Crystal & Method & Remark & ΔH$_{r}$ at 298 K [eV] \\
\hline
the reaction TiCl4(g) + 13/3 Al(CH3)3(g) + 13/2 H2(g) → Al3Ti(s) + 4/3 AlCl3(g) + 13 CH4(g) & ωB97M(2) with measured sublimation enthalpies and rev-vdW-DF2's formation energy of the solid & the same calculation in ωB97M-V missed its lab check & -9.14 \\